Task: estimate the GGA-PBEsol result for ordered Sc<sub>0.75</sub>Ga<sub>0.25</sub>N (space group Pmmm).
Answer: shear modulus (VRH average) 142.2 GPa, Young's modulus (Voigt–Reuss–Hill average) 349.0 GPa, Poisson's ratio ν<sub>H</sub> in the Hill approximation 0.227, polycrystalline P-wave velocity 8.953 km/s and shear sound speed (polycrystalline) 5.319 km/s

Q: What does GGA-PBEsol give for NaLiMgS<sub>2</sub> (space group P3m1)?
A: The shear modulus (VRH average) is 22.24 GPa, the Young's modulus (Voigt–Reuss–Hill average) is 55.88 GPa, the elastic modulus C<sub>11</sub> is 79.04 GPa, the elastic modulus C<sub>12</sub> is 31.52 GPa and the elastic modulus C<sub>13</sub> is 20.22 GPa.

Task: estimate the EAM (force field) result for FePt<sub>5</sub> (space group Cmmm).
Answer: shear modulus (VRH average) 75.30 GPa, Young's modulus (Voigt–Reuss–Hill average) 207.4 GPa, Poisson's ratio ν<sub>H</sub> in the Hill approximation 0.378, polycrystalline P-wave velocity 4.375 km/s, shear sound speed (polycrystalline) 1.941 km/s and Debye temperature from elastic constants 268.8 K

Q: What does PET-OMat-S (machine-learned potential) give for Cu2CdTiS2Se2 (space group Fmm2)?
A: The shear modulus (VRH average) is 17.34 GPa, the Young's modulus (Voigt–Reuss–Hill average) is 47.78 GPa, the Poisson's ratio ν<sub>H</sub> in the Hill approximation is 0.378, the polycrystalline P-wave velocity is 4.298 km/s, the shear sound speed (polycrystalline) is 1.904 km/s and the Debye temperature from elastic constants is 227.9 K.

Q: What does PET-OMAD-S (machine-learned potential) give for Mg2CdZnS4 (space group I-42m)?
A: The shear modulus (VRH average) is 19.93 GPa, the Young's modulus (Voigt–Reuss–Hill average) is 53.96 GPa, the elastic modulus C<sub>11</sub> is 77.87 GPa, the elastic modulus C<sub>12</sub> is 54.75 GPa, the elastic modulus C<sub>13</sub> is 53.43 GPa and the elastic modulus C<sub>33</sub> is 75.64 GPa.

Task: estimate the GGA-PBEsol result for LuScAs<sub>2</sub>O<sub>8</sub> (space group I-4m2).
Answer: shear modulus (VRH average) 67.57 GPa, Young's modulus (Voigt–Reuss–Hill average) 176.1 GPa, elastic modulus C<sub>11</sub> 253.6 GPa, elastic modulus C<sub>12</sub> 50.35 GPa and elastic modulus C<sub>13</sub> 105.2 GPa

Task: estimate the PET-MAD-S 1.6 (machine-learned potential) result for ordered Sn<sub>0.25</sub>Ge<sub>0.25</sub>Si<sub>0.5</sub>O<sub>2</sub> (space group Cmm2).
Answer: shear modulus (VRH average) 154.1 GPa, Young's modulus (Voigt–Reuss–Hill average) 384.0 GPa, Poisson's ratio ν<sub>H</sub> in the Hill approximation 0.246, polycrystalline P-wave velocity 8.989 km/s, shear sound speed (polycrystalline) 5.220 km/s and Debye temperature from elastic constants 823.4 K

Task: estimate the PET-OMAD-S (machine-learned potential) result for Ba<sub>2</sub>ZrGeO<sub>6</sub> (space group Fm-3m).
Answer: shear modulus (VRH average) 97.89 GPa, Young's modulus (Voigt–Reuss–Hill average) 244.5 GPa, elastic modulus C<sub>11</sub> 275.2 GPa, elastic modulus C<sub>12</sub> 105.8 GPa, elastic modulus C<sub>44</sub> 107.8 GPa and Poisson's ratio ν<sub>H</sub> in the Hill approximation 0.249

Q: What does PET-OMAD-S (machine-learned potential) give for ordered Cd<sub>0.8</sub>Hg<sub>0.2</sub>Se (space group I-4)?
A: The shear modulus (VRH average) is 14.85 GPa, the Young's modulus (Voigt–Reuss–Hill average) is 40.62 GPa, the elastic modulus C<sub>11</sub> is 67.15 GPa, the elastic modulus C<sub>12</sub> is 40.90 GPa, the elastic modulus C<sub>13</sub> is 45.66 GPa and the elastic modulus C<sub>33</sub> is 62.16 GPa.

Task: estimate the PET-OMat-S (machine-learned potential) result for Pt<sub>2</sub>Pd<sub>2</sub>CoNi<sub>3</sub> (space group C2/m).
Answer: shear modulus (VRH average) 81.92 GPa, Young's modulus (Voigt–Reuss–Hill average) 213.8 GPa, maximum zone-centre vibrational frequency of the computational cell 255.2 cm^-1, Poisson's ratio ν<sub>H</sub> in the Hill approximation 0.305, polycrystalline P-wave velocity 4.716 km/s and shear sound speed (polycrystalline) 2.499 km/s

Task: estimate the MACE-MPA-0 (machine-learned potential) result for Mg<sub>2</sub>Y (space group I4/mmm).
Answer: shear modulus (VRH average) 17.31 GPa, Young's modulus (Voigt–Reuss–Hill average) 44.58 GPa, elastic modulus C<sub>11</sub> 50.14 GPa, elastic modulus C<sub>12</sub> 20.14 GPa, elastic modulus C<sub>13</sub> 32.49 GPa and elastic modulus C<sub>33</sub> 47.51 GPa

Task: estimate the GGA-PBEsol result for pyrite-type ruthenium disulfide (at p = 3 GPa).
Answer: shear modulus (VRH average) 136.1 GPa, Young's modulus (Voigt–Reuss–Hill average) 336.2 GPa, elastic modulus C<sub>11</sub> 471.5 GPa, elastic modulus C<sub>12</sub> 81.63 GPa and elastic modulus C<sub>44</sub> 106.7 GPa

Task: estimate the PET-OMat-S+D3(BJ) (machine-learned potential) result for ordered La<sub>2</sub>Te<sub>0.5</sub>Se<sub>1.5</sub>S (space group Pm).
Answer: shear modulus (VRH average) 13.24 GPa, Young's modulus (Voigt–Reuss–Hill average) 34.62 GPa, maximum zone-centre vibrational frequency of the computational cell 216.3 cm^-1, energy of mixing ΔE<sub>mix</sub> (reference states: La<sub>2</sub>Te<sub>2</sub>S and La<sub>2</sub>Se<sub>2</sub>S, both in space group R-3m) 3.318 meV/atom and Poisson's ratio ν<sub>H</sub> in the Hill approximation 0.308

Task: estimate the GGA-PBEsol result for barium metaniobate (BaNb<sub>2</sub>O<sub>6</sub>) (space group C2/m).
Answer: shear modulus (VRH average) 40.49 GPa, Young's modulus (Voigt–Reuss–Hill average) 105.3 GPa, maximum zone-centre vibrational frequency of the computational cell 834.9 cm^-1, Poisson's ratio ν<sub>H</sub> in the Hill approximation 0.301, polycrystalline P-wave velocity 5.330 km/s and shear sound speed (polycrystalline) 2.845 km/s

Task: estimate the PET-MAD-S 1.6 (machine-learned potential) result for ZnSiSb<sub>2</sub> (space group I-42d).
Answer: shear modulus (VRH average) 30.67 GPa, Young's modulus (Voigt–Reuss–Hill average) 77.70 GPa, elastic modulus C<sub>11</sub> 82.55 GPa, elastic modulus C<sub>12</sub> 41.74 GPa, elastic modulus C<sub>13</sub> 41.98 GPa and elastic modulus C<sub>33</sub> 82.96 GPa

Q: What does PET-OMat-S (machine-learned potential) give for TbCuP<sub>2</sub> (space group I-4m2)?
A: The shear modulus (VRH average) is 62.08 GPa, the Young's modulus (Voigt–Reuss–Hill average) is 154.1 GPa, the elastic modulus C<sub>11</sub> is 183.3 GPa, the elastic modulus C<sub>12</sub> is 72.18 GPa, the elastic modulus C<sub>13</sub> is 53.06 GPa and the elastic modulus C<sub>33</sub> is 173.1 GPa.

Task: estimate the PET-OMat-S (machine-learned potential) result for Nb<sub>2</sub>WSi<sub>6</sub> (space group C222).
Answer: shear modulus (VRH average) 131.9 GPa, Young's modulus (Voigt–Reuss–Hill average) 320.4 GPa, Poisson's ratio ν<sub>H</sub> in the Hill approximation 0.214, polycrystalline P-wave velocity 7.250 km/s, shear sound speed (polycrystalline) 4.372 km/s and Debye temperature from elastic constants 591.8 K

Q: What does GGA-PBEsol give for La2Zn2AsSbO2 (space group P4mm)?
A: The shear modulus (VRH average) is 35.62 GPa, the Young's modulus (Voigt–Reuss–Hill average) is 91.51 GPa, the elastic modulus C<sub>11</sub> is 159.5 GPa, the elastic modulus C<sub>12</sub> is 38.45 GPa, the elastic modulus C<sub>13</sub> is 44.49 GPa and the elastic modulus C<sub>33</sub> is 86.75 GPa.

Q: What does PET-OMat-S (machine-learned potential) give for GaAlNSb (space group Cc)?
A: The shear modulus (VRH average) is 54.56 GPa, the Young's modulus (Voigt–Reuss–Hill average) is 135.2 GPa, the Poisson's ratio ν<sub>H</sub> in the Hill approximation is 0.239, the polycrystalline P-wave velocity is 5.499 km/s, the shear sound speed (polycrystalline) is 3.221 km/s and the Debye temperature from elastic constants is 403.1 K.

Experiment gives CaF2 (Fm-3m) a shear modulus of 42.72 GPa (fluorite, 295.5 K, Hill average of single-crystal constants, pulse ultrasonic), a Young's modulus of 111 GPa (polycrystal), a C11 of 164 GPa (cubic, single crystal, 298 K), a C12 of 43.98 GPa (single crystal, 298 K), a C44 of 33.92 GPa (single crystal) and a Poisson's ratio of 0.29 (cubic, polycrystal, 293 K).
Task: estimate the PET-OMAD-S (machine-learned potential) result for calcium fluoride (CaF<sub>2</sub>) (space group Fm-3m) (starting from the CaF2 prototype).
Answer: shear modulus (VRH average) 43.43 GPa, Young's modulus (Voigt–Reuss–Hill average) 110.9 GPa, elastic modulus C<sub>11</sub> 164.7 GPa, elastic modulus C<sub>12</sub> 41.74 GPa, elastic modulus C<sub>44</sub> 34.31 GPa and Poisson's ratio ν<sub>H</sub> in the Hill approximation 0.277

Task: estimate the PET-OMat-S (machine-learned potential) result for Sc<sub>2</sub>MoGa<sub>5</sub> (space group I4mm).
Answer: shear modulus (VRH average) 31.15 GPa, Young's modulus (Voigt–Reuss–Hill average) 84.40 GPa, elastic modulus C<sub>11</sub> 126.8 GPa, elastic modulus C<sub>12</sub> 87.06 GPa, elastic modulus C<sub>13</sub> 72.26 GPa and elastic modulus C<sub>33</sub> 156.2 GPa

Task: estimate the PET-OMAD-S (machine-learned potential) result for CsCuS (space group P6<sub>3</sub>/mmc).
Answer: shear modulus (VRH average) 29.61 GPa, Young's modulus (Voigt–Reuss–Hill average) 72.88 GPa, elastic modulus C<sub>11</sub> 105.2 GPa, elastic modulus C<sub>12</sub> 32.30 GPa, elastic modulus C<sub>13</sub> 18.78 GPa and elastic modulus C<sub>33</sub> 68.30 GPa

Q: What does MACE-MPA-0 (machine-learned potential) give for SrNi<sub>2</sub>Cd (space group R-3m)?
A: The shear modulus (VRH average) is 21.01 GPa, the Young's modulus (Voigt–Reuss–Hill average) is 55.83 GPa, the elastic modulus C<sub>11</sub> is 107.6 GPa, the elastic modulus C<sub>12</sub> is 68.04 GPa, the elastic modulus C<sub>13</sub> is 18.26 GPa and the elastic modulus C<sub>33</sub> is 83.97 GPa.

Task: estimate the Stillinger-Weber (force field) result for Cd<sub>6</sub>HgSe<sub>3</sub>Te<sub>4</sub> (space group R3m).
Answer: shear modulus (VRH average) 22.43 GPa, Young's modulus (Voigt–Reuss–Hill average) 58.02 GPa, elastic modulus C<sub>11</sub> 78.73 GPa, elastic modulus C<sub>12</sub> 31.71 GPa, elastic modulus C<sub>13</sub> 29.28 GPa and elastic modulus C<sub>33</sub> 82.67 GPa

Task: estimate the MACE-MPA-0 (machine-learned potential) result for TiRhCuAl (space group F-43m).
Answer: shear modulus (VRH average) 45.74 GPa, Young's modulus (Voigt–Reuss–Hill average) 125.7 GPa, elastic modulus C<sub>11</sub> 184.8 GPa, elastic modulus C<sub>12</sub> 156.5 GPa, elastic modulus C<sub>44</sub> 94.84 GPa and Poisson's ratio ν<sub>H</sub> in the Hill approximation 0.374

Task: estimate the LDA result for AgHg<sub>2</sub>GaTe<sub>4</sub> (space group I-42m).
Answer: shear modulus (VRH average) 16.81 GPa, Young's modulus (Voigt–Reuss–Hill average) 45.34 GPa, elastic modulus C<sub>11</sub> 63.90 GPa, elastic modulus C<sub>12</sub> 43.03 GPa, elastic modulus C<sub>13</sub> 43.13 GPa and elastic modulus C<sub>33</sub> 61.86 GPa

Q: What does PET-OMAD-S+D3(BJ) (machine-learned potential) give for Cu<sub>3</sub>AuI<sub>4</sub> (space group P-43m)?
A: The shear modulus (VRH average) is 10.39 GPa, the Young's modulus (Voigt–Reuss–Hill average) is 29.32 GPa, the maximum zone-centre vibrational frequency of the computational cell is 170.5 cm^-1, the energy of mixing ΔE<sub>mix</sub> (reference states: CuI and AuI, both in space group F-43m) is 4.946 meV/atom, the Poisson's ratio ν<sub>H</sub> in the Hill approximation is 0.411 and the polycrystalline P-wave velocity is 3.153 km/s.

Task: estimate the MACE-MPA-0 (machine-learned potential) result for Fe6TlGe (space group P4/mmm).
Answer: shear modulus (VRH average) 49.78 GPa, Young's modulus (Voigt–Reuss–Hill average) 134.1 GPa, elastic modulus C<sub>11</sub> 191.4 GPa, elastic modulus C<sub>12</sub> 119.5 GPa, elastic modulus C<sub>13</sub> 135.5 GPa and elastic modulus C<sub>33</sub> 155.7 GPa

Q: What does MACE-MPA-0 (machine-learned potential) give for AlGeTe2 (space group R-3m)?
A: The shear modulus (VRH average) is 29.20 GPa, the Young's modulus (Voigt–Reuss–Hill average) is 72.92 GPa, the elastic modulus C<sub>11</sub> is 80.50 GPa, the elastic modulus C<sub>12</sub> is 24.43 GPa, the elastic modulus C<sub>13</sub> is 36.45 GPa and the elastic modulus C<sub>33</sub> is 80.73 GPa.

Task: estimate the MACE-MPA-0 (machine-learned potential) result for ordered Hf<sub>1.5</sub>Zr<sub>0.5</sub>CS (space group P3m1).
Answer: shear modulus (VRH average) 112.5 GPa, Young's modulus (Voigt–Reuss–Hill average) 278.7 GPa, elastic modulus C<sub>11</sub> 349.3 GPa, elastic modulus C<sub>12</sub> 110.8 GPa, elastic modulus C<sub>13</sub> 99.61 GPa and elastic modulus C<sub>33</sub> 286.2 GPa

Q: What does PET-OMAD-S (machine-learned potential) give for Pd<sub>3</sub>PtAl<sub>8</sub> (space group Pm-3m)?
A: The shear modulus (VRH average) is 44.94 GPa, the Young's modulus (Voigt–Reuss–Hill average) is 120.3 GPa, the maximum zone-centre vibrational frequency of the computational cell is 325.4 cm^-1, the energy of mixing ΔE<sub>mix</sub> (reference states: PdAl<sub>2</sub> and PtAl<sub>2</sub>, both in space group Fm-3m) is 1.552 meV/atom, the Poisson's ratio ν<sub>H</sub> in the Hill approximation is 0.339 and the polycrystalline P-wave velocity is 5.575 km/s.

Task: estimate the PET-OMat-S (machine-learned potential) result for CaNi<sub>2</sub>Zn<sub>2</sub> (space group I4/mmm).
Answer: shear modulus (VRH average) 26.10 GPa, Young's modulus (Voigt–Reuss–Hill average) 70.68 GPa, elastic modulus C<sub>11</sub> 112.2 GPa, elastic modulus C<sub>12</sub> 47.85 GPa, elastic modulus C<sub>13</sub> 75.03 GPa and elastic modulus C<sub>33</sub> 116.2 GPa